{"compound": "TaPa₂LiO₈", "space_group": "#111", "method": "DFT-r2SCAN", "ion-clamped dielectric constant (r²SCAN)": 5.27}
{"compound": "beta-magnesium arsenide", "space_group": "#164", "system": "Hᵢ", "method": "the study of a defect (r2SCAN+rVV10, against HSE06's band edges)", "defect formation energy at mid-gap under the most favorable growth conditions [eV]": 1.73}
{"compound": "Cs2LiAlTe2Br2", "space_group": "P2/c", "method": "r2SCAN+rVV10", "density ρ [g/cm3]": 3.99, "formation energy ΔEcp relative to the most competing phases [meV per atom]": 14, "atomisation energy per atom [eV per atom]": 3.29}
{"compound": "ZnMnSb", "space_group": "#11", "method": "DFT-r2SCAN", "modulus of rigidity [GPa]": 37, "Young modulus [GPa]": 92}
{"compound": "TiSi₂O₆", "space_group": "#61", "method": "DFT-HSE06", "theoretical minimum direct energy gap [eV]": 5.23}
{"compound": "Sn₂Sc₂Mg₂O₉", "space_group": "#165", "method": "DFT-HSE06", "E_form [eV per atom]": -2.6}
{"compound": "W2N", "space_group": "P63/mmc", "system": "(0001) surface", "method": "DFT-r2SCAN", "r2SCAN Ead(H₂O) [eV]": -0.52, "r2SCAN Ead(NH₃) [eV]": -0.92, "E_ads(H₂O) − E_ads(NH₃) (r2SCAN) [eV]": 0.40}
{"compound": "cubic magnesium germanide", "method": "SCAN", "net magnetization [μB/atom]": 0.0}
{"compound": "Mg₂TcB₆F₂₄", "space_group": "#148", "method": "r2SCAN+rVV10", "remark": "the magnetic order is undecided", "maximum magnetic moment on an individual atom [μ_B]": 3.58, "spontaneous magnetization [T]": 0.15, "magnetic energy difference ΔE = E_other − EFM (lowest-energy other order) [meV per magnetic atom]": 0.0}
{"compound": "Ba2CuAgAs2", "space_group": "Pmma", "system": "neutral Ag vacancy", "method": "r2SCAN+rVV10", "vacancy-induced change in total magnetic moment [μ_B]": 0.00}
{"compound": "Ni₆Sc₃Si₂", "space_group": "#229", "method": "DFT-PBEsol", "modulus of rigidity [GPa]": 86, "Young modulus [GPa]": 215}
{"compound": "Er3CoI3", "space_group": "P21/m", "method": "r2SCAN+rVV10", "density ρ [g/cm3]": 7.52, "formation energy ΔEcp relative to the most competing phases [meV per atom]": -6, "DOS at the Fermi level [per eV per atom]": 0.34}
{"compound": "CuSi₂P₃", "space_group": "#9", "method": "an optimally tuned hybrid (PBE-based)", "SR exact-exchange weight from optimal tuning [%]": 21.6, "spread of the Wannier function used for tuning [Å²]": 3.03}
{"compound": "AlFe₄Ti₂SiH", "space_group": "#47", "method": "DFT-r2SCAN", "volume per atom [Å3/atom]": 11}
{"compound": "L21 Rh₂MnHf(211)", "method": "DFT-r2SCAN", "E_vac − EF [eV]": 3.8}
{"compound": "PbSc2O4", "space_group": "Pnma", "method": "DFT-r2SCAN", "E_form [eV per atom]": -3.0}
{"compound": "AlPO₇NH₃S", "space_group": "#143", "method": "r2SCAN+rVV10", "E_form [eV per atom]": -1.8}
{"compound": "CrCa₇Sr₈O₁₆", "space_group": "#2", "method": "r2SCAN0", "theoretical energy band gap [eV]": 4.1}
{"compound": "Cu₄Ba₃Si₂", "space_group": "#65", "method": "DFT-r2SCAN", "density ρ [g/cm3]": 5.30, "formation energy ΔEcp relative to the most competing phases [meV per atom]": 131, "atomisation energy per atom [eV per atom]": 3.60, "DOS at the Fermi level [per eV per atom]": 0.70}
{"compound": "AlTcSi23O47", "space_group": "P1", "method": "DFT-r2SCAN", "E_form [eV per atom]": -2.9}
{"compound": "CrSi₂ (chromium disilicide)", "space_group": "#139", "method": "DFT-r2SCAN", "E_form [eV per atom]": -0.3, "expt.": "CrSi2 (P6222): formation enthalpy = -77.3 kJ/mol, or -0.267 eV/atom (298 K)"}
{"compound": "Zr₂Hf₂Y₃CsN₈", "space_group": "#166", "method": "r2SCAN+rVV10", "dominant facet family's share of the equilibrium crystal shape (ECS) area [%]": 73, "sphericity Ψ of the equilibrium particle shape": 0.58, "nanoparticle formation energy (size 5 nm) [eV per atom]": -1.724}
{"compound": "Sn₃HfF₁₂", "space_group": "#2", "method": "DFT-HSE06", "theoretical energy band gap [eV]": 5.2}
{"compound": "Ta₃P(310)", "space_group": "#121", "method": "r2SCAN+rVV10", "γ_surf [J m⁻²]": 2.9}
{"compound": "Ga15MoN16", "space_group": "Cm", "method": "DFT-r2SCAN", "E_form [eV per atom]": -0.5}
{"compound": "MgCs₂S₃", "space_group": "#2", "method": "r2SCAN+rVV10", "E_form [eV per atom]": -1.3}
{"compound": "Ta₈AsS", "space_group": "#99", "method": "DFT-r2SCAN", "theoretical energy band gap [eV]": 0.0}
{"compound": "Tm₂BaTe₄", "space_group": "#62", "method": "r2SCAN+rVV10", "remark": "4f moments left out", "net magnetization [μB/atom]": 0.0}
{"compound": "Pt₈Ge(301)", "space_group": "#139", "method": "DFT-r2SCAN", "γ_surf [J m⁻²]": 1.5}
{"compound": "Ti₂Sc₂O₅Se₂", "space_group": "#139", "method": "DFT-HSE06", "theoretical energy band gap [eV]": 1.3}
{"compound": "TiLuGd₂O₅N", "space_group": "#36", "method": "DFT-r2SCAN", "remark": "the magnetic order is undecided", "magnetic energy difference ΔE = E_other − EFM (lowest-energy other order) [meV per magnetic atom]": -1}
{"compound": "rock-salt MnN", "space_group": "Fm-3m", "method": "OFR2", "maximum magnetic moment on an individual atom [μ_B]": 2.94, "spontaneous magnetization [T]": 0.00, "absolute spin polarisation at the Fermi level [%]": 0.00, "magnetic energy difference ΔE = E_other − EFM (lowest-energy other order) [meV per magnetic atom]": -96, "expt.": "MnN (θ, tetragonally distorted rocksalt, I4/mmm): ordered moment = 3.3 μB (for Mn, 298 K, neutron powder diffraction)"}